First-principles data

Task: estimate the r²SCAN result for Co3LuB2 (P6/mmm).
Answer: shear modulus 145 GPa and Young's modulus 357 GPa

Task: estimate the r²SCAN result for BiAlB2O6 (R-3).
Answer: shear modulus 81 GPa and Young's modulus 210 GPa

Q: What does r2SCAN+rVV10 give for RbScTiO4 (P21/m)?
A: The shear modulus is 39.3 GPa and the Young's modulus is 102 GPa.

Task: estimate the r²SCAN result for V3Cr2B2C3 (Cmmm).
Answer: shear modulus 226 GPa and Young's modulus 546 GPa

Q: What does r²SCAN give for LiMgBN2 (I-4m2)?
A: The shear modulus is 26 GPa and the Young's modulus is 70 GPa.

Task: estimate the r²SCAN result for CuMg3Y3Si2 (P-62m).
Answer: shear modulus 56 GPa and Young's modulus 133 GPa

Q: What does r2SCAN+rVV10 give for CdAgTlSe2 (P2/m)?
A: The shear modulus is 11 GPa and the Young's modulus is 31 GPa.

Task: estimate the r²SCAN result for Re2NiOs (Cmcm).
Answer: shear modulus 184 GPa and Young's modulus 474 GPa

Task: estimate the r2SCAN+rVV10 result for CeSrF6 (Amm2).
Answer: shear modulus 32 GPa and Young's modulus 84 GPa

Task: estimate the r2SCAN+U result for double perovskite MoNiBa2O6.
Answer: shear modulus 77 GPa and Young's modulus 195 GPa

Task: estimate the r²SCAN result for LiSc2Be3Si3 (P63/mcm).
Answer: shear modulus 64 GPa and Young's modulus 152 GPa

Task: estimate the r²SCAN result for Cs2HfZrTe6 (Fm-3m).
Answer: shear modulus 21 GPa and Young's modulus 53 GPa